Calculated properties

## monoclinic ZrO2 [P21/c], Al on Zr's site next to C on O's site, charge +2, spin 1/2, on the O site with 3 Zr at a mean 2.09 Å, about C1 symmetry, nucleus: Zr with 7 O at 2.08 to 2.30 Å, 3.21 Å from the atom with the most spin
DD-PBE0 on HSE06 geometries results
remark: the isotropic part is numerically unsure by about 3 MHz; the isotropic part lacks core polarization
⁹¹Zr Fermi contact term A_iso: -22.6 MHz